Task: estimate the HSE result for the (110) face of orthorhombic In4PtSr [Cmcm, orthorhombic] (film 8.8 angstroms in thickness).
Answer: work function 3.42 eV

Experimentally, bulk As2SSe2 (amorphous) has an optical gap of 1.94 eV.
Task: estimate the HSE06+D3 result for a sheet of rhombohedral As2SSe2 [R-3m, rhombohedral] (3-layer).
Answer: theoretical band gap 1.06 eV

Task: estimate the MACE-MPA-0 (machine-learned potential) result for orthorhombic NO3Sr2Ta [Cmcm, orthorhombic].
Answer: bulk modulus 120 GPa

Task: estimate the TASK result for the (010) face of monoclinic AlIn2P3 [Cm, monoclinic] (film 6.1 angstroms in thickness).
Answer: ionization potential 5.62 eV

Task: estimate the HSE result for monoclinic GaGeMg2 [P21/m, monoclinic].
Answer: density of states within about 0.4 eV of the Fermi level 0.196 states/eV per atom

Q: What does optB86b-vdW give for rhombohedral IrKS2 [R-3m, rhombohedral]?
A: The hole mass (harmonic mean over directions) is 0.880 m_e.

Task: estimate the GGA-PBEsol result for the neutral Ti vacancy in orthorhombic AlMo5PtTi [Pmm2, orthorhombic] (32-site supercell).
Answer: density of states within about 0.4 eV of the Fermi level 0.906 states/eV per atom

Task: estimate the r²SCAN+D3(BJ) result for the (010) face of orthorhombic GaIn2P2Sb [Imm2, orthorhombic] (film 6.3 angstroms in thickness).
Answer: theoretical smallest direct gap 1.007 eV

Task: estimate the GGA-PBEsol result for the neutral vanadium vacancy in cubic GaPtV6 [Pm-3, cubic] (relative to the pure elements, supercell of 32 atoms).
Answer: formation energy 2.48 eV

Q: What does DFT-LDA give for a B-for-O substitution in cubic MgOSr3 [Pm-3m, cubic] (substituted fraction x = 1/8)?
A: The density of states within about 0.4 eV of the Fermi level is 0.791 states/eV per atom.

Task: estimate the HSE result for tetragonal C2TaZr [P4/nmm, tetragonal].
Answer: density of states within about 0.2 eV of the Fermi level 0.190 states/eV per atom

Task: estimate the WC result for the (110) surface of In2AlAs3 [C2221] (11.3 Å film).
Answer: electron affinity 3.71 eV

Q: What does MACE-MPA-0 (machine-learned potential) give for the (11-20) surface of Au2SbTe [R-3m] (4.0 Å film)?
A: The surface energy is 0.47 J/m2.

Task: estimate the EAM (force field) result for the (110) face of monoclinic Ag2Pd5 [C2/c, monoclinic] (film 9.0 angstroms in thickness).
Answer: surface energy 1.52 J/m2

Task: estimate the r²SCAN result for triclinic Cu2Fe4Hf3Zr [P1, triclinic].
Answer: mean distance from Hf to its 15 nearest neighbours 2.956 Å

Q: What does r²SCAN give for an Ag-for-Mg substitution (site 3 of 3) in tetragonal Mg6O7Zn [I4/mmm, tetragonal] (8.33% Ag-doped)?
A: The lattice constant a is 2.984 Å, the lattice constant c is 30.20 Å, the mean distance from the doped site to its 6 nearest neighbours is 2.210 Å and the change in volume per atom is 3.051 %.